the reaction Ti(cyclo[CCHCHCHCHCH])* → Ti* + cyclo[CCHCHCHCHCH]* on Si/Ti-terminated Ti5Si3(0001) was studied in optB88-vdW//rev-vdW-DF2 (remark: the same calculation in rev-vdW-DF2 missed its lab check; the program warned about an electronic state; no saddle, and the path may rise further), where its peak energy of the proposed reaction pathway with respect to the adsorbed reactant equals 0.93 eV.